According to PBEsol+SOC, rocksalt indium(III) phosphide (+0.8% [110] uniaxial strain) has an electronic density of states near the Fermi level (within about 0.2 eV) of 0.545 states/eV per atom and a Fermi velocity averaged over the Fermi surface of 7.333 10⁵ m/s. At the GFN1-xTB (tight binding) level, B5AlN4P2 (No. 146) (+1% (0001) biaxial strain) shows a calculated bandgap of 1.43 eV. At the r²SCAN+rVV10 level, Y2NiZn (No. 11) (+1.6% [001] uniaxial strain) shows an electronic density of states near the Fermi level (within about 0.2 eV) of 0.860 states/eV per atom. According to AM05, MgHg5S3Te3 (No. 156) has a calculated bandgap of 0.00 eV.